Simulation summary

According to optB88-vdW, a nanosheet of Zr2TiPdTe8 (Pm) (2 layers) has a work function of 4.9 eV.

At the LDA level, MgInAl(100) (P4/nmm) (7.7 Å film) shows a work function of 4.0 eV.

According to r2SCAN, CaPtCuGa2(100) (P4/nmm) (6.4 Å film) has a surface energy of 1.1 J/m².

According to r2SCAN+D3(BJ)+SOC, a nanosheet of MoVS3Se (Cm) (2 layers) has a DOS near EF (about ±0.2 eV) of 0.505 states/eV per atom.

According to PBEsol, a Fe substitutional on Ru in RuCo2Ni (P-6m2) (1 in 9) has a substitutional energy of -0.4 eV.

At the HSE06 level, a neutral Te vacancy in ScAgTe2 (P-421m) (32-atom cell, from the pure elements) (remark: doubtful: it includes the strain energy of another functional's geometry) shows a ΔEf of 2.6 eV.

At the PET-MAD-S 1.6 (machine-learned potential) level, Ba2Sr2PbTe5 (Amm2) shows a formation enthalpy of -1.8 eV atom⁻¹.

According to TM, neutral O in an interstitial position in MgYPd5P2 (P4/mmm) (36-atom cell, from the pure elements) (remark: doubtful: it includes the strain energy of another functional's geometry) has a ΔEf of -0.6 eV.